First-principles data

compound  system  theory  remark  ΔEco-ads of the two molecules prior to reaction (negative means binding) [eV]  E_rxn, isolated reactants to isolated products [eV]  ΔE (separated reactants → separated products, best site) [eV]  reaction energy before product desorption, relative to the separated reactants [eV]
a-SiO2 with 4.1 OH/nm²  etch step (*O)2SiF(OH) + HF(g) + H2O(g) → (*O)SiF2(OH) + *OH + H2O(g) (HF breaking the Si-O back bond, with H2O as the proton's relay), site with one Si atom initially bonded to one F (1.59 Å) and three O (1.59, 1.61, 1.63 Å), 1.45 nm² surface cell  ωB97M-V//r2SCAN+rVV10  not checked against measurements; one patch of a glass that a learned potential made; one site of one small amorphous model; the reference surface relaxed to a lower form; the surface is metastable, as it has a lower form  -1.20  -0.38  -0.69  -1.03